{"formula": "transition state for the gas-phase ligand-exchange reaction TaH₂Cl₃ + SiH₄ → TaH₃Cl₂ + SiH₃Cl", "case": "singlet path", "xc": "ωB97X-D3(BJ)", "Ta-Cl distance (breaking bond) [Å]": 2.51, "Ta-Cl Mayer bond order (breaking bond)": 0.56, "Si-H distance (breaking bond) [Å]": 1.76, "Si-H Mayer bond order (breaking bond)": 0.35, "Ta-H distance (forming bond) [Å]": 1.81, "Ta-H Mayer bond order (forming bond)": 0.54}
{"formula": "the transition state of the gas-phase protolysis Ta(CH3)3(OH)Cl + H2O → Ta(CH3)3(OH)2 + HCl", "case": "singlet path", "xc": "ωB97X-D3(BJ)", "Ta-Cl distance (breaking bond) [Å]": 3.03, "Ta-Cl Mayer bond order (breaking bond)": 0.32, "H-O distance (breaking bond) [Å]": 1.23, "H-O Mayer bond order (breaking bond)": 0.38, "Ta-O distance (forming bond) [Å]": 2.06, "Ta-O Mayer bond order (forming bond)": 0.72}